1. AlGaCo2Mn2Ti2 (P-4m2): LDA magnetic moment 0.23 μB per atom
2. AgAuHf (I4mm): GGA-PBEsol density of states within about 0.2 eV of the Fermi level 0.509 states/eV per atom, mean Fermi velocity 2.454 10⁵ m/s, elastic constant C11 165.2 GPa, elastic constant C12 172.4 GPa, elastic constant C13 119.0 GPa, elastic constant C33 264.9 GPa
3. SnNa2Cl6 (Fm-3m): BLYP electron effective mass 0.48 electron masses
4. C46H54Si2 (P-1), at 2 GPa: GW (G₀W₀@r2SCAN) theoretical band gap 2.28 eV
5. Au2Mo3V (P1), on the lattice of Nb3VAu2: HSE theoretical band gap 0.00 eV
6. Ga5FeLa (P4/mmm): PET-OMat-S (machine-learned potential) (remark: not the ground state) lowest optical phonon at the zone centre (negative if imaginary) 53.21 cm⁻¹
7. SnPb2BeTe4 (P2/m): r²SCAN mean distance from the Be site to its 6 nearest neighbours 2.886 Å
8. SnHgCu2S2Se2 (P1), at 2 GPa: GGA-PBEsol volume 21.9 Å³ per atom
9. HgBeGe2P4 (Fmm2): r²SCAN volume 19.7 Å³ per atom
10. Ga2AgPt3 (P4/mmm): PET-OMAD-S (machine-learned potential) elastic constant C44 50.99 GPa, Poisson's ratio (Hill average) 0.383, longitudinal speed of sound in a polycrystal 3.936 km/s, transverse speed of sound in a polycrystal 1.717 km/s, elastic Debye temperature 234.4 K
11. Nb4Ga4BiSb3 (I4mm): r²SCAN density of states within about 0.4 eV of the Fermi level 0.461 states/eV per atom
12. Y4AsSb2Se (Cmmm): HISS density of states within about 0.4 eV of the Fermi level 0.224 states/eV per atom